Relaxed structures from a DFT study of these cases:
- C on O's site with added H near the interface of amorphous HfO2 on amorphous InGaZn4O7
- C on O's site near the interface of amorphous HfO2 on amorphous InGaZn4O7

They can include metastable forms and reference structures, such as a clean host or a free molecule. Learned potentials proposed many of the starting structures, and made any amorphous part.

A periodic cell (CGa11HHf40In11O156Zn44, charge +3), relaxed in r2SCAN:
264
Lattice="11 0 0 0 11 0 0 0 26.5684" pbc="T T T"
O 4.363 8.588 0.143
O 2.921 6.452 0.644
O 10.956 7.118 0.578
In 1.538 2.458 0.832
O 6.762 8.93 0.904
O 9.698 9.503 0.878
Zn 0.161 10.772 1.03
Zn 7.341 7.073 1.085
O 6.178 5.527 1.319
Zn 5.881 1.766 1.425
O 1.285 4.421 1.42
Zn 2.804 8.336 1.408
O 1.812 9.919 1.606
In 7.953 10.494 1.563
O 5.159 10.941 1.565
Zn 4.416 5.993 1.916
O 10.894 1.545 2.013
Zn 10.146 7.98 2.139
Zn 3.313 0.007 2.177
O 7.791 1.402 2.327
O 2.62 1.82 2.511
Zn 5.51 9.084 2.465
O 5.422 3.211 2.603
O 8.917 4.075 2.644
Ga 9.318 2.31 2.705
Zn 6.944 4.333 2.665
O 8.468 7.181 2.764
O 4.196 7.766 2.864
Zn 1.539 5.101 3.127
O 3.475 5.349 3.56
O 7.029 9.875 3.573
In 3.739 3.163 3.74
Zn 0.977 1.79 3.761
O 0.193 6.319 3.849
O 10.252 9.067 3.937
In 9.106 5.617 4.086
O 3.967 10.56 4.058
Zn 8.151 8.531 4.33
Zn 5.792 0.165 4.367
O 9.944 1.803 4.463
O 1.711 3.457 4.523
O 7.15 4.857 4.614
Ga 3.65 6.981 4.555
Zn 10.074 10.868 4.644
O 2.192 8.291 4.683
Ga 0.398 7.888 4.804
O 5.067 2.013 4.988
O 1.194 0.201 5.138
Ga 2.71 9.998 5.174
Zn 6.358 3.348 5.396
O 8.383 7.132 5.649
Zn 1.017 4.856 5.688
O 5.071 7.354 5.681
O 10.093 4.755 5.896
Zn 9.458 2.922 6.004
Zn 6.552 6.122 6.046
O 2.483 6.016 6.133
O 8.831 10.452 6.08
O 5.942 10.801 6.415
Zn 4.693 1.357 6.72
O 7.692 2.39 6.729
O 0.147 7.792 6.653
O 5.359 4.482 6.838
Zn 5.338 8.931 6.754
Ga 1.091 0.911 6.864
Ga 7.596 0.49 6.958
O 3.217 9.444 6.965
O 2.873 1.163 7.34
O 10.977 2.352 7.306
In 9.505 6.369 7.291
Zn 2.127 7.619 7.281
Zn 9.784 9.335 7.301
Zn 3.736 5.277 7.436
O 7.64 5.504 7.917
C 0.413 10.313 7.918
H 10.619 2.107 8.198
In 6.624 3.671 8.362
O 6.21 8.31 8.382
O 5.25 2.051 8.464
Ga 3.01 10.635 8.477
O 10.679 5.411 8.742
O 3.358 6.959 8.716
O 1.226 9.705 8.713
O 7.757 0.276 8.775
O 9.119 8.199 8.759
O 2.628 4.191 8.892
Zn 0.731 3.827 8.985
Zn 3.449 2.491 9.243
In 6.815 6.53 9.534
Zn 4.538 8.271 9.645
O 4.395 10.256 9.643
Zn 5.847 0.836 9.793
O 2.349 0.881 9.84
In 7.417 9.427 9.863
O 10.86 2.424 9.967
O 5.374 4.999 10.009
In 10.498 8.949 10.208
O 7.454 3.152 10.341
Zn 8.505 1.406 10.377
In 3.316 5.633 10.411
Ga 10.3 5.996 10.414
O 10.205 10.961 10.494
Ga 0.763 0.897 10.733
O 8.467 6.167 10.847
O 0.533 7.316 10.805
O 6.164 8.012 10.911
O 4.285 2.185 11.046
O 6.986 0.149 11.175
Zn 5.679 3.521 11.376
O 3.679 7.448 11.53
O 8.796 8.966 11.5
In 3.593 0.058 11.57
Zn 8.401 4.36 11.607
O 10.519 4.724 11.715
O 1.645 10.122 11.802
Zn 10.604 2.871 11.974
Zn 1.94 8.205 11.989
O 2.462 4.735 12.11
Zn 9.299 10.68 12.333
O 1.099 1.721 12.45
O 9.096 1.673 12.385
Zn 2.844 2.735 12.357
Zn 8.255 7.418 12.533
Ga 5.152 8.005 12.606
O 4.878 9.836 12.661
Zn 6.506 10.872 13.049
Zn 0.678 5.519 13.087
O 5.157 4.036 13.2
O 3.77 1.015 13.448
O 6.535 7.016 13.395
O 8.188 4.155 13.502
O 1.456 7.237 13.583
Zn 1.089 10.892 13.673
Zn 3.51 4.993 13.801
O 9.552 6.704 13.831
O 6.587 1.671 13.913
O 10.242 9.992 13.865
Ga 8.301 2.354 13.99
Zn 6.491 5.116 13.999
O 2.861 3.16 14.345
Zn 10.754 8.135 14.305
O 7.269 9.584 14.294
O 10.923 4.252 14.493
O 4.545 8.142 14.589
Zn 4.117 10.292 14.607
Hf 4.819 2.253 14.725
O 2.238 9.726 14.793
Hf 1.126 2.764 15.146
O 9.418 1.562 15.231
Hf 9.281 5.285 15.287
Hf 2.599 7.729 15.327
O 1.071 0.855 15.444
Hf 8.834 10.303 15.446
O 2.993 5.745 15.474
Hf 6.574 7.875 15.519
O 7.288 5.922 15.608
O 4.762 0.683 16.013
O 5.019 3.813 16.037
O 8.176 3.734 16.124
O 0.674 7.857 16.054
O 8.527 8.352 16.148
O 7.585 0.448 16.559
O 10.379 9.972 16.656
Hf 1.407 10.275 16.834
O 1.804 3.375 16.851
O 5.339 6.566 16.972
O 5.891 9.113 16.978
O 9.821 5.993 17.051
O 2.982 8.791 17.054
Hf 8.745 2.093 17.229
Hf 3.366 4.734 17.244
Hf 6.599 4.725 17.355
Hf 10.239 7.96 17.511
Hf 5.851 0.084 17.673
O 1.912 0.756 18.018
O 10.238 3.504 18.024
Hf 4.488 7.941 18.163
O 10.129 1.015 18.327
O 7.229 2.883 18.289
O 2.981 6.329 18.41
O 4.897 4.317 18.517
Hf 0.855 2.311 18.583
O 0.64 9.209 18.574
O 7.684 5.821 18.678
O 8.868 8.655 18.942
O 4.695 9.914 18.942
O 7.433 0.289 19.031
O 5.089 1.525 19.201
O 2.298 3.865 19.201
Hf 9.554 5.122 19.168
O 0.163 6.675 19.191
Hf 9.27 10.627 19.61
O 5.619 7.444 19.825
Hf 4.172 3.271 20.107
Hf 1.753 5.677 20.161
Hf 7.165 2.02 20.315
Hf 7.657 7.715 20.294
O 8.626 3.625 20.355
Hf 1.112 8.888 20.446
O 0.571 2.023 20.54
Hf 4.356 0.013 20.558
O 2.388 10.41 20.606
O 10.891 4.668 20.77
O 2.646 7.558 20.774
O 8.917 1.133 20.882
O 8.913 6.381 20.938
O 10.817 10.369 21.019
O 5.881 3.446 21.116
O 3.324 1.728 21.157
O 3.506 4.958 21.249
O 8.292 9.53 21.277
O 6.134 0.558 21.458
Hf 9.937 2.757 21.609
Hf 4.678 7.366 21.684
Hf 1.575 0.818 21.891
O 4.706 9.446 21.852
O 10.931 7.933 22.026
O 6.695 7.977 22.166
O 1.353 5.853 22.357
Hf 10.145 5.91 22.499
O 7.842 2.56 22.688
O 5.725 5.885 22.657
Hf 6.574 10.034 22.705
O 1.637 3.08 22.899
Hf 9.904 9.867 22.87
O 10.808 1.115 23
Hf 6.494 4.069 22.999
O 1.484 9.7 22.962
O 10.25 3.94 23.242
Hf 2.842 4.537 23.164
O 3.581 7.344 23.383
Hf 1.544 7.666 23.417
O 8.238 5.477 23.463
O 4.573 3.452 23.629
O 8.267 10.872 23.563
O 2.504 0.874 23.735
O 8.85 8.24 23.766
Hf 7.085 7.082 24.103
O 5.69 0.589 24.251
Hf 0.418 2.478 24.539
O 10.961 6.724 24.489
O 6.044 8.897 24.506
Hf 7.719 1.485 24.656
O 2.437 5.663 24.827
O 10.734 9.71 24.781
Hf 4.057 1.841 24.863
Zn 9.057 4.164 24.935
O 7.122 3.551 24.99
Hf 1.818 10.41 24.96
O 9.483 2.086 25.181
O 5.588 6.108 25.269
O 2.116 8.408 25.255
O 2.329 2.918 25.5
Hf 3.891 7.14 25.458
Hf 9.85 8.091 25.635
O 10.903 4.136 25.741
O 3.619 0.014 25.836
O 8.191 6.99 25.904
O 0.822 0.87 26.037
Hf 5.518 10.162 26.07
O 7.224 0.391 26.331
Zn 5.859 4.379 26.278
O 5.025 2.605 26.425
Hf 1.061 5.636 26.375

A periodic cell (CGa11HHf40In11O156Zn44, charge +4, net moment 1 μB), relaxed in r2SCAN:
264
Lattice="11 0 0 0 11 0 0 0 26.5684" pbc="T T T"
O 4.373 8.554 0.148
O 10.977 7.08 0.561
O 2.926 6.426 0.654
In 1.56 2.428 0.817
O 9.731 9.459 0.902
O 6.764 8.899 0.955
Zn 0.199 10.727 1.042
Zn 7.328 7.048 1.053
O 6.199 5.491 1.315
Zn 5.898 1.739 1.422
O 1.286 4.383 1.415
Zn 2.823 8.307 1.414
In 7.981 10.462 1.546
O 5.17 10.918 1.554
O 1.824 9.874 1.691
Zn 4.444 5.987 1.901
O 10.92 1.5 2.022
Zn 10.227 7.944 2.14
Zn 3.34 10.983 2.172
O 7.796 1.353 2.33
O 2.648 1.791 2.495
Zn 5.508 9.115 2.515
O 5.485 3.168 2.645
O 8.945 3.988 2.608
Zn 6.984 4.311 2.646
Ga 9.335 2.22 2.712
O 8.523 7.11 2.733
O 4.235 7.739 2.876
Zn 1.593 5.139 3.075
O 3.504 5.318 3.538
O 7.052 9.888 3.617
Zn 0.989 1.72 3.731
In 3.76 3.132 3.725
O 0.222 6.383 3.733
In 9.222 5.536 3.97
O 10.215 9.07 3.999
O 4.047 10.556 4.077
Zn 8.154 8.445 4.157
Zn 5.859 0.201 4.453
O 9.929 1.723 4.495
O 1.738 3.373 4.535
O 7.263 4.922 4.604
Ga 3.68 6.961 4.557
O 2.217 8.286 4.661
Ga 0.414 7.904 4.811
Zn 9.941 10.796 4.839
O 5.11 2.053 5.022
O 1.227 0.167 5.127
Ga 2.745 9.981 5.134
Zn 6.402 3.411 5.348
Zn 1.111 4.816 5.643
O 5.086 7.419 5.697
O 10.162 4.755 5.803
O 8.334 7.35 5.769
Zn 9.48 2.925 5.968
Zn 6.586 6.189 6.003
O 2.572 5.978 6.053
O 8.849 10.554 6.422
O 5.987 10.912 6.524
O 0.267 7.638 6.622
O 5.391 4.559 6.75
Ga 1.166 1.005 6.752
Zn 4.769 1.489 6.788
O 7.737 2.505 6.778
Zn 5.266 9.024 6.75
O 3.223 9.465 6.954
Zn 8.264 8.853 7.092
Ga 7.592 0.662 7.181
In 9.674 6.316 7.235
Zn 2.123 7.563 7.225
O 2.908 1.196 7.335
O 0.04 2.387 7.262
Zn 3.76 5.259 7.413
O 7.691 5.614 7.837
C 0.421 10.454 7.963
H 10.711 2.087 8.145
O 6.569 8.614 8.182
In 6.641 3.873 8.323
Ga 3.123 10.666 8.44
O 5.332 2.188 8.507
O 9.099 7.901 8.631
O 1.141 9.745 8.636
O 3.3 6.896 8.664
O 10.731 5.365 8.781
O 2.631 4.183 8.861
O 7.789 0.493 9.038
Zn 0.746 3.791 9.046
Zn 3.504 2.512 9.239
In 7.063 6.816 9.429
O 4.398 10.048 9.582
Zn 4.276 8.132 9.748
O 2.519 0.854 9.865
O 5.459 5.191 9.929
O 10.933 2.303 9.955
In 10.091 9 10.004
In 6.785 9.821 10.001
Zn 9.04 1.603 10.127
Zn 6.218 1.749 10.209
O 7.6 3.209 10.214
In 3.264 5.579 10.395
Ga 10.33 6.066 10.41
O 10.357 10.921 10.587
O 0.327 7.56 10.8
O 5.965 8.02 10.775
Ga 0.983 0.725 10.886
O 8.505 6.247 10.879
O 4.321 2.526 11.037
O 6.171 0.277 11.351
O 8.443 9.207 11.36
In 3.931 0.063 11.518
Zn 5.496 4.021 11.454
O 3.546 7.408 11.521
Zn 8.416 4.411 11.568
O 10.565 4.72 11.646
Zn 1.813 8.282 11.949
O 1.849 10.23 11.872
Zn 10.65 2.872 11.997
O 2.473 4.747 12.154
O 9.054 1.69 12.291
Zn 9.288 10.727 12.313
Zn 2.876 2.735 12.399
O 1.119 1.752 12.501
Zn 8.282 7.578 12.497
Ga 5.035 7.898 12.658
O 4.766 9.707 12.922
Zn 0.691 5.501 13.079
O 3.902 1.117 13.35
O 5.145 4.175 13.31
O 6.596 7.068 13.288
Zn 6.404 10.881 13.251
O 8.211 4.168 13.451
O 1.429 7.244 13.547
Zn 1.095 10.844 13.697
O 9.512 6.723 13.793
O 10.229 9.969 13.81
Zn 3.469 5.056 13.915
O 6.613 1.723 13.98
Ga 8.329 2.373 13.958
Zn 6.577 5.212 13.951
Zn 10.737 8.113 14.296
O 7.295 9.559 14.283
O 2.869 3.156 14.382
O 10.919 4.231 14.454
O 4.485 7.654 14.522
Zn 3.971 10.503 14.624
Hf 4.851 2.349 14.755
O 2.263 9.683 14.814
Hf 1.116 2.731 15.141
O 9.451 1.562 15.187
Hf 9.287 5.289 15.262
Hf 2.57 7.663 15.323
O 1.107 0.814 15.433
Hf 8.842 10.291 15.445
Hf 6.553 7.854 15.496
O 2.796 5.671 15.598
O 7.298 5.928 15.599
O 4.731 0.757 16.013
O 0.631 7.845 16.034
O 8.178 3.735 16.087
O 4.98 3.857 16.089
O 8.502 8.345 16.155
O 7.589 0.445 16.534
O 10.376 9.956 16.647
O 1.762 3.298 16.869
O 5.806 9.144 16.863
Hf 1.402 10.224 16.851
O 9.815 5.967 17.034
O 5.394 6.58 17.003
O 2.963 8.729 17.046
Hf 8.746 2.101 17.202
Hf 3.305 4.684 17.322
Hf 6.585 4.735 17.364
Hf 10.217 7.926 17.508
Hf 5.844 0.086 17.654
O 1.897 0.704 18.032
O 10.221 3.482 18.028
Hf 4.486 7.923 18.156
O 10.108 0.992 18.309
O 7.227 2.867 18.264
O 2.996 6.314 18.472
Hf 0.831 2.262 18.582
O 4.902 4.315 18.552
O 0.63 9.161 18.568
O 7.689 5.813 18.689
O 8.856 8.628 18.938
O 4.713 9.895 18.919
O 7.415 0.255 19.013
O 5.088 1.507 19.191
O 2.292 3.845 19.197
Hf 9.551 5.093 19.181
O 0.155 6.629 19.188
Hf 9.253 10.6 19.603
O 5.614 7.431 19.826
Hf 4.177 3.251 20.125
Hf 1.739 5.649 20.193
Hf 7.159 1.992 20.295
Hf 7.655 7.68 20.294
O 8.615 3.595 20.357
Hf 1.105 8.865 20.449
O 0.558 1.991 20.54
Hf 4.357 10.984 20.547
O 2.388 10.38 20.602
O 10.881 4.636 20.785
O 2.616 7.526 20.841
O 8.903 1.105 20.87
O 8.907 6.349 20.955
O 10.804 10.337 21.007
O 3.324 1.698 21.149
O 5.888 3.409 21.126
O 3.499 4.917 21.271
O 8.282 9.503 21.271
O 6.13 0.534 21.451
Hf 9.924 2.727 21.614
Hf 4.682 7.329 21.686
O 4.708 9.416 21.838
Hf 1.575 0.796 21.89
O 10.94 7.89 22.015
O 6.694 7.947 22.171
O 1.35 5.797 22.378
Hf 10.137 5.883 22.518
O 7.857 2.526 22.702
O 5.736 5.849 22.657
Hf 6.571 10.005 22.695
O 1.625 3.017 22.885
O 1.461 9.671 22.95
Hf 9.91 9.826 22.864
O 10.805 1.074 23.004
Hf 6.499 4.031 23.007
Hf 2.831 4.471 23.178
O 10.249 3.901 23.252
O 3.607 7.333 23.395
Hf 1.57 7.63 23.39
O 8.238 5.433 23.484
O 4.577 3.411 23.633
O 8.269 10.825 23.561
O 2.533 0.825 23.722
O 8.877 8.179 23.745
Hf 7.09 7.053 24.096
O 5.693 0.561 24.259
Hf 0.403 2.444 24.538
O 10.985 6.691 24.486
O 6.06 8.87 24.513
Hf 7.729 1.442 24.649
O 2.46 5.63 24.828
O 10.727 9.691 24.786
Hf 4.063 1.799 24.865
Zn 9.05 4.123 24.946
Hf 1.816 10.376 24.941
O 7.115 3.501 25
O 9.484 2.044 25.2
O 2.121 8.381 25.241
O 5.599 6.079 25.277
O 2.323 2.896 25.47
Hf 3.9 7.112 25.457
Hf 9.872 8.055 25.623
O 10.899 4.104 25.744
O 3.617 10.976 25.842
O 8.201 6.981 25.899
O 0.841 0.833 26.047
Hf 5.519 10.129 26.074
O 7.232 0.349 26.33
Zn 5.85 4.342 26.269
O 4.998 2.581 26.45
Hf 1.071 5.598 26.355

A periodic cell (CGa11HHf40In11O156Zn44, charge +4, net moment 1 μB), relaxed in r2SCAN:
264
Lattice="11 0 0 0 11 0 0 0 26.5684" pbc="T T T"
O 4.37 8.587 0.154
O 10.952 7.098 0.557
O 2.93 6.451 0.662
In 1.444 2.483 0.816
O 6.742 8.925 0.935
O 9.701 9.472 0.874
Zn 0.156 10.74 1.004
Zn 7.314 7.074 1.075
Zn 5.909 1.772 1.433
O 1.26 4.44 1.449
O 6.189 5.502 1.371
Zn 2.81 8.323 1.425
O 5.164 10.966 1.519
O 1.816 9.91 1.561
In 7.966 10.475 1.562
Zn 4.42 6.007 1.933
O 10.866 1.516 2.012
Zn 3.312 0.013 2.109
Zn 10.178 7.953 2.142
O 7.794 1.427 2.241
O 2.606 1.808 2.437
Zn 5.486 9.123 2.485
Ga 9.308 2.332 2.646
O 8.943 4.113 2.614
O 5.464 3.18 2.68
Zn 6.981 4.306 2.702
O 8.44 7.211 2.749
O 4.206 7.764 2.883
Zn 1.5 5.165 3.152
O 3.467 5.353 3.569
O 7.044 9.931 3.58
Zn 0.963 1.787 3.694
In 3.679 3.159 3.66
O 0.156 6.488 3.692
In 9.161 5.695 4.032
O 10.202 9.149 3.955
O 3.982 10.506 3.984
Zn 8.132 8.543 4.3
Zn 5.759 0.172 4.395
O 1.666 3.476 4.393
O 9.83 1.887 4.458
Ga 3.647 6.975 4.575
Zn 9.997 10.951 4.639
O 2.189 8.298 4.682
O 7.362 4.603 4.768
Ga 0.383 7.966 4.785
O 4.884 1.975 5.009
O 1.226 0.242 5.063
Ga 2.742 9.997 5.149
Zn 6.075 3.366 5.428
Zn 8.836 3.233 5.528
O 8.354 7.127 5.62
O 5.096 7.311 5.686
Zn 1.067 4.678 5.791
O 10.084 4.767 5.848
Zn 6.593 6.09 6.12
O 2.424 6.008 6.151
O 8.916 10.569 6.193
O 5.963 10.783 6.403
O 0.103 7.87 6.627
Ga 1.176 1.097 6.691
O 7.547 2.407 6.747
Zn 4.729 1.318 6.788
H 10.689 3.001 6.787
Zn 5.359 8.892 6.786
O 5.332 4.527 6.861
O 3.244 9.443 6.933
Ga 7.581 0.527 7.017
O 0.606 2.826 7.045
O 2.886 1.129 7.342
In 9.501 6.398 7.281
Zn 2.08 7.641 7.299
Zn 9.815 9.344 7.289
Zn 3.72 5.348 7.477
O 7.63 5.533 7.929
C 0.391 10.69 7.982
In 6.576 3.679 8.411
O 6.259 8.313 8.408
O 5.213 2.035 8.521
Ga 2.967 10.605 8.452
O 1.137 9.758 8.553
O 10.689 5.505 8.716
O 3.343 7 8.725
O 7.666 0.301 8.818
O 9.306 8.365 8.841
Zn 0.747 3.924 8.853
O 2.654 4.209 8.897
Zn 3.411 2.488 9.298
In 6.804 6.519 9.599
Ga 0.383 0.99 9.707
Zn 4.577 8.283 9.683
O 4.264 10.243 9.687
O 2.201 0.884 9.844
Zn 5.718 0.733 9.853
O 10.742 2.644 9.865
In 7.571 9.416 9.887
O 5.346 4.997 9.986
O 7.389 3.205 10.388
In 3.284 5.627 10.425
Ga 10.317 5.979 10.435
O 10.084 0.003 10.466
Zn 8.296 1.434 10.452
In 10.717 9.015 10.457
O 0.61 7.228 10.837
O 8.486 6.172 10.864
O 6.215 8.056 10.936
O 4.208 2.14 11.073
O 6.94 0.097 11.199
Zn 5.622 3.502 11.392
In 3.334 0.024 11.611
O 3.741 7.383 11.55
O 8.889 8.97 11.572
Zn 8.458 4.34 11.65
O 10.502 4.647 11.71
O 1.503 9.904 11.813
Zn 10.749 2.73 11.877
O 2.433 4.717 12.123
Zn 2.018 8.068 12.086
O 9.076 1.716 12.334
Zn 9.308 10.75 12.346
Zn 2.812 2.722 12.424
Zn 8.264 7.424 12.566
Ga 5.17 8.032 12.623
O 4.76 9.837 12.625
O 1.063 1.874 12.943
Zn 6.398 10.861 13.048
Zn 0.597 5.481 13.117
O 5.147 4.053 13.194
O 6.527 7.019 13.415
O 3.706 1 13.472
O 8.195 4.167 13.55
O 1.433 7.169 13.662
Zn 1.012 10.921 13.705
Zn 3.495 5.023 13.788
O 6.561 1.676 13.867
Ga 8.281 2.353 13.947
O 9.567 6.692 13.851
O 10.205 10.008 13.878
Zn 6.489 5.106 14.01
Zn 10.747 8.152 14.314
O 7.191 9.582 14.288
O 2.94 3.207 14.433
O 10.93 4.288 14.608
O 4.508 8.165 14.609
Zn 4.065 10.29 14.62
Hf 4.811 2.248 14.735
O 2.176 9.738 14.82
Hf 1.117 2.705 15.018
O 9.362 1.549 15.201
Hf 9.283 5.292 15.338
Hf 2.567 7.733 15.371
Hf 8.761 10.316 15.411
O 3.048 5.771 15.491
Hf 6.526 7.851 15.527
O 0.995 0.858 15.592
O 7.277 5.911 15.627
O 4.745 0.677 16.021
O 5.081 3.798 16.053
O 0.638 7.883 16.095
O 8.479 8.339 16.128
O 8.196 3.758 16.191
O 7.543 0.47 16.543
O 10.287 9.974 16.627
O 1.806 3.326 16.826
Hf 1.339 10.282 16.87
O 5.367 6.569 17
O 5.849 9.108 16.972
O 9.81 6.004 17.132
O 2.919 8.778 17.122
Hf 8.745 2.082 17.22
Hf 3.361 4.653 17.186
Hf 6.597 4.72 17.377
Hf 10.141 8.002 17.477
Hf 5.843 0.062 17.664
O 1.949 0.703 18.085
O 10.231 3.5 18.076
Hf 4.462 7.919 18.172
O 10.148 1.009 18.301
O 7.238 2.863 18.312
O 2.97 6.254 18.367
Hf 0.894 2.296 18.525
O 4.888 4.272 18.517
O 0.416 9.33 18.612
O 7.678 5.825 18.756
O 8.787 8.636 18.931
O 7.474 0.259 19.006
O 4.723 9.87 18.959
O 5.094 1.484 19.211
O 2.312 3.805 19.221
Hf 9.563 5.1 19.195
O 0.242 6.785 19.307
Hf 9.331 10.591 19.566
O 5.609 7.396 19.82
Hf 4.174 3.218 20.092
Hf 1.816 5.661 20.113
Hf 7.184 1.966 20.28
Hf 7.648 7.634 20.263
O 8.619 3.61 20.39
Hf 1.068 8.771 20.382
O 0.607 1.984 20.525
O 2.387 10.302 20.568
Hf 4.35 10.953 20.556
O 2.705 7.549 20.69
O 10.922 4.646 20.759
O 8.945 1.097 20.859
O 8.942 6.357 20.981
O 10.853 10.323 21.038
O 5.89 3.383 21.118
O 3.32 1.656 21.174
O 3.582 4.997 21.205
O 8.321 9.489 21.289
O 6.155 0.496 21.436
Hf 9.98 2.712 21.568
Hf 4.681 7.331 21.659
Hf 1.571 0.71 21.827
O 4.705 9.401 21.876
O 6.701 7.927 22.143
O 10.945 7.944 22.057
O 1.387 5.89 22.331
Hf 10.215 5.872 22.48
O 7.866 2.506 22.73
O 5.758 5.846 22.679
Hf 6.601 9.974 22.661
Hf 9.886 9.809 22.832
O 10.834 1.126 22.97
O 1.74 3.223 22.956
Hf 6.51 4.015 22.958
O 1.591 9.701 22.989
Hf 2.959 4.661 23.147
O 10.309 3.899 23.215
O 3.572 7.227 23.366
Hf 1.549 7.681 23.435
O 8.268 5.386 23.523
O 4.618 3.446 23.64
O 8.275 10.814 23.573
O 2.398 0.96 23.763
O 8.848 8.177 23.75
Hf 7.093 7.044 24.092
O 5.708 0.594 24.251
Hf 0.546 2.462 24.466
O 10.981 6.687 24.49
O 6.043 8.852 24.496
Hf 7.721 1.413 24.636
O 10.757 9.648 24.743
Hf 4.045 1.838 24.831
Zn 9.097 4.063 24.857
O 2.47 5.636 24.875
O 7.143 3.497 25.027
Hf 1.817 10.404 24.966
O 9.503 2.119 25.14
O 5.599 6.089 25.3
O 2.152 8.398 25.259
Hf 3.898 7.135 25.472
O 2.404 2.878 25.581
Hf 9.848 8.055 25.624
O 10.97 4.07 25.73
O 3.638 0.006 25.785
O 8.174 6.986 25.908
O 0.79 0.857 26.023
Hf 5.534 10.139 26.052
O 7.271 0.316 26.301
Zn 5.898 4.407 26.285
O 5.13 2.62 26.4
Hf 1.071 5.619 26.377
